Computed values

## gaseous Sn(OEt), name: ethoxotin
ωB97M-V without VV10//ωB97X-D3(BJ) results
permanent electric dipole moment: 1.16 D

## pristine Si(100) with tilted dimers in a p(2×2) arrangement, methylsilane adsorbed, 1.18 nm² of surface per supercell
rev-vdW-DF2//r²SCAN+rVV10 results
remark: this method missed its lab check on desorption
molecular ΔE_ads (negative for binding): -0.55 eV

## amorphous Si3N4 with 4.3 F and 4.3 NH per nm², band of the Si-F stretch of F bonded to Si (mixed with the Si-N stretch of NH bonded to two Si; motion of the slab's own bonds; the higher in wavenumber of 2 such; 2 modes per cell), computational cell 1.2 nm² in area
rev-vdW-DF2 results
remark: such values missed their lab check in r2SCAN+rVV10; one small patch, and a learned potential made the glass
ω_harm (intensity-weighted mean): 902 1/cm

## bare HfO2(-111) in the monoclinic phase, reaction SiMe3Cl → SiMe3* + Cl* (dissociative adsorption), slab model with a 1.31 nm² lateral cell
r²SCAN+rVV10 results
qB(reacting Hf, TS): 2.71 e
qB(reacting O, TS): -1.34 e
qB(reacting Si, TS): 2.93 e
qB(reacting Cl, TS): -0.77 e

## amorphous SiO_x network with stoichiometry x = 1.75 (represented by Si40O70), reaction Si-Si + HF → Si-F + H-Si of one molecule with one Si-Si bond, at one 2.35 Å bond picked for a low product, with the attacked Si bonded to 3 O and 1 Si, and the leaving Si to 3 O and 1 Si at angles of 106°, 111° and 113° to the bond, at the transition state
r²SCAN+rVV10 results
remark: the glass is a bond-switching model; other bonds change too
imag. freq. (rest of host fixed): 890 1/cm
separation between the attacked Si and the departing Si: 2.63 angstrom
r(Si_attacked–F_molecule): 2.10 angstrom
d(F_molecule–H_transferred): 1.24 angstrom
distance between the leaving-group silicon and the transferring hydrogen: 1.74 angstrom

## low-density a-InGaZnO4 model with ρ = 5.24 g·cm⁻³, Ga atom (bonded to 4 O at 1.78 to 1.92 Å), quenched sample no. 4, free of defects
LAK on r²SCAN geometries results
remark: such values missed their lab check; a learned potential made the glass
⁷¹Ga quadrupolar coupling constant C_Q: -26.5 MHz

## pair of neutral Mn and Sr atoms in vacuum, spin treatment: unrestricted, state: lowest found
scalar-relativistic CCSD(T) results
remark: less sure, as one determinant describes the pair poorly; unlike r2SCAN's
net unpaired electron count at an internuclear distance of 2.4 Å: 5

## bis(hexafluoroacetylacetonato)palladium adsorbed on α-cristobalite SiO2(101) with 4.9 single silanols per nm², adsorbed without dissociation, 0.61/nm²
r²SCAN+rVV10 results
surface distortion energy: 0.21 eV
distortion energy of the adsorbate, E_dist,ads: 0.07 eV
interaction energy of the deformed adsorbate and surface: -1.50 eV
nonlocal correlation contribution to the adsorption energy (dispersion): -0.78 eV

## the gas-phase dissociation Nb(NtBu)H3⁻ → Nb(NtBu)H2⁻ + H
ωB97M-V//ωB97X-D3(BJ) results
remark: not checked against measurements
dissociation energy at 0 K: 3.00 eV

## bare (001) surface of C54-TiSi2, Cl atom (bonded to Si; one of 2 alike) of intact adsorbed SiCl4, surface coverage 0.64 nm⁻²
r²SCAN on r²SCAN+rVV10 geometries results
remark: the thin slab distorts; the surface is metastable, as it has a lower form; at best metastable, as a reacted form is lower
atoms-in-molecules (AIM) charge on Cl in the ground state: -0.72 e
range of initial-state Cl 2p3/2 core-level shifts among like atoms (max − min): 0.08 eV

## layer of atomic H on the Al/Rh-terminated RhAl(110) surface, H areal density 10.6 atoms nm⁻²
r²SCAN+rVV10 on rescaled rev-vdW-DF2 geometries results
remark: the same calculation in rev-vdW-DF2 missed its lab check on pure metals
mean adsorption energy per H atom (H taken from gaseous ½ H2, negative if exothermic): -0.42 eV

## surface reaction CHCHCC_ads → C2H2_ads + C2_ads over Mo(321)
rev-vdW-DF2 results
C–C distance at the transition state (breaking bond): 1.89 angstrom
magnitude of the TS imaginary frequency with the slab atoms held fixed: 333 1/cm
net Bader charge of the adsorbate at the transition state: -2.47 e
ΔZPE‡ (forward): -0.09 eV